Calculated properties

SiMe3(OMe) adsorbed on fluorinated α-Al2O3(0001), with 15.3 bridging F per nm² (coverage 0.73 per nm², intact) was studied in ωB97M-V//r²SCAN+rVV10 (remark: not checked against measurements), where its adsorption energy, defined as E(adsorbate/surface) − E(surface) − E(free adsorbate) equals -0.45 eV. C2H4 adsorbed on Al/Ni-terminated NiAl(110) precovered with 4.3 CN per nm² (0.94 nm² cell) was studied in r²SCAN+rVV10//rev-vdW-DF2 (remark: the same calculation in rev-vdW-DF2 missed its lab check on clean surfaces; the search may have missed a lower arrangement of the layer), where its energy of adsorption (negative = exothermic) equals -0.69 eV and its ΔE_ads relative to the clean surface (positive = weaker adsorption) equals -0.04 eV. Al(hfac)(CH3)2 adsorbed on Ru(0001) (hfac: hexafluoroacetylacetonate) was studied in optB88-vdW//rev-vdW-DF2 (remark: the same calculation in rev-vdW-DF2 missed its lab check; some starts fell apart, so it may be short-lived), where its energy of adsorption (negative = exothermic) equals -2.74 eV and its E_f [Al(s)/CH4(g)/H2O(g)/HF(g)/H2(g) references] equals 5.92 eV. Within HSE06-D3//r²SCAN+rVV10, EtOH adsorbed on α-cristobalite SiO2(101) with 4.9 Si-CH3 per nm² (coverage 0.61 per nm², intact) (remark: not checked against measurements) is found to have an adsorption energy, defined as E(adsorbate/surface) − E(surface) − E(free adsorbate) of -0.40 eV.